Computed values

DFT (r2SCAN) run on TiCrP in P-62m finished: Ti 3d contribution to N(E_F) in states per eV per Ti atom = 0.30, Cr 3d contribution to N(E_F) in states per eV per Cr atom = 0.81, P 3p contribution to N(E_F) in states per eV per P atom = 0.053